{"formula": "RbYCdN2 (rubidium yttrium cadmium nitride)", "sg": "No. 115", "xc": "PET-MAD-S 1.6 (machine-learned potential)", "mean atomic volume [Å^3/atom]": 23.7}